Computed values

MS2 gives Zr₃Au [P4/mmm, no. 123] a density of states within about 0.2 eV of the Fermi level of 0.744 states/eV per atom and a mean Fermi velocity of 2.943 10⁵ m/s.